DFT results

Compound	Symmetry	System	Theory	Remark	Result
AgInTeSe	I2_12_12_1	valence-band holes	HSE06 + SOC	-	thermopower S with 1e+18 carriers/cm³ at 300 K 462 uV/K; thermopower S with 1e+19 carriers/cm³ at 300 K 274 uV/K; thermopower S with 1e+20 carriers/cm³ at 300 K 117 uV/K; thermopower S with 1e+21 carriers/cm³ at 300 K 36 uV/K
GeO	Pbcm	holes	HSE06 + SOC	-	thermopower S with 1e+18 carriers/cm³ at 300 K 612 uV/K; thermopower S with 1e+19 carriers/cm³ at 300 K 414 uV/K; thermopower S with 1e+20 carriers/cm³ at 300 K 220 uV/K; thermopower S with 1e+21 carriers/cm³ at 300 K 61 uV/K
YCuW2O8	P-1	valence-band holes	HSE06 + SOC	-	thermopower S with 1e+18 carriers/cm³ at 300 K 645 uV/K; thermopower S with 1e+19 carriers/cm³ at 300 K 447 uV/K; thermopower S with 1e+20 carriers/cm³ at 300 K 256 uV/K; thermopower S with 1e+21 carriers/cm³ at 300 K 101 uV/K
monoclinic ZnSiO3 pyroxene	-	electron transport	HSE06 + SOC	-	thermopower S with 1e+18 carriers/cm³ at 300 K -383 uV/K; thermopower S with 1e+19 carriers/cm³ at 300 K -194 uV/K; thermopower S with 1e+20 carriers/cm³ at 300 K -59 uV/K
BaMg5Si3	Cmcm	valence-band holes	r²SCAN + SOC	The undoped crystal's own electrons and holes change the coefficient by 10 μV/K or more up to 10¹⁹ per cm³ at 300 K, up to 10²⁰ at 600 K and up to 10²⁰ at 900 K, and the second set's often at heavier doping and lower temperature too. Those values, of which some even have their sign reversed, hang on the overlap, and on giving electrons and holes the same relaxation time. r2SCAN can close a real gap. HSE06 gives these bands a gap of 0.07 eV	thermopower S with 1e+18 carriers/cm³ at 300 K 12 uV/K; thermopower S with 1e+19 carriers/cm³ at 300 K 47 uV/K; thermopower S with 1e+20 carriers/cm³ at 300 K 101 uV/K; thermopower S with 1e+21 carriers/cm³ at 300 K 31 uV/K
CuZn2GaTe4	I-42m	valence-band holes	r²SCAN + SOC	The undoped crystal's own electrons and holes change the coefficient by 10 μV/K or more up to 10¹⁸ per cm³ at 900 K, and the second set's often at heavier doping and lower temperature too. Those values hang on the gap, and on giving electrons and holes the same relaxation time. r2SCAN usually makes a gap too narrow. HSE06 gives these bands a gap of 1.54 eV	thermopower S with 1e+18 carriers/cm³ at 300 K 443 uV/K; thermopower S with 1e+19 carriers/cm³ at 300 K 252 uV/K; thermopower S with 1e+20 carriers/cm³ at 300 K 96 uV/K; thermopower S with 1e+21 carriers/cm³ at 300 K 32 uV/K
Rb3TiF7	P4/mbm	electron transport	HSE06 + SOC	The electrons are so heavy that they may hop rather than move in bands, which the calculation assumes	thermopower S with 1e+18 carriers/cm³ at 300 K -847 uV/K; thermopower S with 1e+19 carriers/cm³ at 300 K -648 uV/K; thermopower S with 1e+20 carriers/cm³ at 300 K -450 uV/K; thermopower S with 1e+21 carriers/cm³ at 300 K -252 uV/K
Cu2GaAlO4	P-3m1	electron transport	r²SCAN + SOC	-	thermopower S with 1e+18 carriers/cm³ at 300 K -425 uV/K; thermopower S with 1e+19 carriers/cm³ at 300 K -233 uV/K; thermopower S with 1e+20 carriers/cm³ at 300 K -80 uV/K
MgZn3S4	Pm	electrons	r²SCAN + SOC	-	thermopower S with 1e+18 carriers/cm³ at 300 K -298 uV/K; thermopower S with 1e+19 carriers/cm³ at 300 K -124 uV/K; thermopower S with 1e+20 carriers/cm³ at 300 K -33 uV/K
ZrTe5	Cm	electron transport	HSE06 + SOC	-	thermopower S with 1e+18 carriers/cm³ at 300 K -358 uV/K; thermopower S with 1e+19 carriers/cm³ at 300 K -216 uV/K; thermopower S with 1e+20 carriers/cm³ at 300 K -114 uV/K; thermopower S with 1e+21 carriers/cm³ at 300 K -38 uV/K
Sr3Ga2O6	I4/mmm	valence-band holes	HSE06 + SOC	-	thermopower S with 1e+18 carriers/cm³ at 300 K 555 uV/K; thermopower S with 1e+19 carriers/cm³ at 300 K 357 uV/K; thermopower S with 1e+20 carriers/cm³ at 300 K 166 uV/K; thermopower S with 1e+21 carriers/cm³ at 300 K 65 uV/K
La2Ag2O2TeSe	P4mm	holes	HSE06 + SOC	-	thermopower S with 1e+18 carriers/cm³ at 300 K 424 uV/K; thermopower S with 1e+19 carriers/cm³ at 300 K 235 uV/K; thermopower S with 1e+20 carriers/cm³ at 300 K 97 uV/K; thermopower S with 1e+21 carriers/cm³ at 300 K 49 uV/K
CsSrCl3	P4/mbm	valence-band holes	r²SCAN + SOC	-	thermopower S with 1e+18 carriers/cm³ at 300 K 715 uV/K; thermopower S with 1e+19 carriers/cm³ at 300 K 517 uV/K; thermopower S with 1e+20 carriers/cm³ at 300 K 324 uV/K; thermopower S with 1e+21 carriers/cm³ at 300 K 157 uV/K
Cu3AsSe2S2	C2	electron transport	HSE06 + SOC	-	thermopower S with 1e+18 carriers/cm³ at 300 K -402 uV/K; thermopower S with 1e+19 carriers/cm³ at 300 K -230 uV/K; thermopower S with 1e+20 carriers/cm³ at 300 K -85 uV/K; thermopower S with 1e+21 carriers/cm³ at 300 K -27 uV/K
SnPO3F	P2_1/c	valence-band holes	r²SCAN + SOC	-	thermopower S with 1e+18 carriers/cm³ at 300 K 566 uV/K; thermopower S with 1e+19 carriers/cm³ at 300 K 369 uV/K; thermopower S with 1e+20 carriers/cm³ at 300 K 186 uV/K; thermopower S with 1e+21 carriers/cm³ at 300 K 64 uV/K
Sr2InTaO6	Fm-3m	valence-band holes	HSE06 + SOC	-	thermopower S with 1e+18 carriers/cm³ at 300 K 732 uV/K; thermopower S with 1e+19 carriers/cm³ at 300 K 534 uV/K; thermopower S with 1e+20 carriers/cm³ at 300 K 338 uV/K; thermopower S with 1e+21 carriers/cm³ at 300 K 161 uV/K
In2GaAs3	I-4m2	electron transport	HSE06 + SOC	-	thermopower S with 1e+18 carriers/cm³ at 300 K -109 uV/K; thermopower S with 1e+19 carriers/cm³ at 300 K -35 uV/K
SrBr2·H2O	Pnma	valence-band holes	HSE06 + SOC	-	thermopower S with 1e+18 carriers/cm³ at 300 K 542 uV/K; thermopower S with 1e+19 carriers/cm³ at 300 K 346 uV/K; thermopower S with 1e+20 carriers/cm³ at 300 K 167 uV/K; thermopower S with 1e+21 carriers/cm³ at 300 K 55 uV/K
YAl3C3	P63/mmc	electrons	r²SCAN + SOC	The undoped crystal's own electrons and holes change the coefficient by 10 μV/K or more up to 10¹⁸ per cm³ at 300 K, up to 10¹⁹ at 600 K and up to 10²⁰ at 900 K, and the second set's often at heavier doping and lower temperature too. Those values hang on the gap, and on giving electrons and holes the same relaxation time. r2SCAN usually makes a gap too narrow. HSE06 gives these bands a gap of 0.60 eV	thermopower S with 1e+18 carriers/cm³ at 300 K -432 uV/K; thermopower S with 1e+19 carriers/cm³ at 300 K -278 uV/K; thermopower S with 1e+20 carriers/cm³ at 300 K -110 uV/K; thermopower S with 1e+21 carriers/cm³ at 300 K -33 uV/K
monoclinic Y2WO6	-	valence-band holes	r²SCAN + SOC	The holes are so heavy that they may hop rather than move in bands, which the calculation assumes	thermopower S with 1e+18 carriers/cm³ at 300 K 729 uV/K; thermopower S with 1e+19 carriers/cm³ at 300 K 530 uV/K; thermopower S with 1e+20 carriers/cm³ at 300 K 333 uV/K; thermopower S with 1e+21 carriers/cm³ at 300 K 150 uV/K
Fe2TiSi	Fm-3m	valence-band holes	r²SCAN + SOC	The undoped crystal's own electrons and holes change the coefficient by 10 μV/K or more up to 10¹⁸ per cm³ at 600 K and up to 10¹⁹ at 900 K, and the second set's often at heavier doping and lower temperature too. Those values hang on the gap, and on giving electrons and holes the same relaxation time	thermopower S with 1e+18 carriers/cm³ at 300 K 511 uV/K; thermopower S with 1e+19 carriers/cm³ at 300 K 317 uV/K; thermopower S with 1e+20 carriers/cm³ at 300 K 144 uV/K; thermopower S with 1e+21 carriers/cm³ at 300 K 48 uV/K
CsAuF4	Immm	valence-band holes	HSE06 + SOC	-	thermopower S with 1e+18 carriers/cm³ at 300 K 675 uV/K; thermopower S with 1e+19 carriers/cm³ at 300 K 477 uV/K; thermopower S with 1e+20 carriers/cm³ at 300 K 278 uV/K; thermopower S with 1e+21 carriers/cm³ at 300 K 85 uV/K
HgC4N2H4Cl2	C2/m	holes	HSE06 + SOC	-	thermopower S with 1e+18 carriers/cm³ at 300 K 648 uV/K; thermopower S with 1e+19 carriers/cm³ at 300 K 450 uV/K; thermopower S with 1e+20 carriers/cm³ at 300 K 261 uV/K; thermopower S with 1e+21 carriers/cm³ at 300 K 112 uV/K
Ba2Mg2P3	C2/m	valence-band holes	HSE06 + SOC	-	thermopower S with 1e+18 carriers/cm³ at 300 K 523 uV/K; thermopower S with 1e+19 carriers/cm³ at 300 K 327 uV/K; thermopower S with 1e+20 carriers/cm³ at 300 K 143 uV/K; thermopower S with 1e+21 carriers/cm³ at 300 K 8 uV/K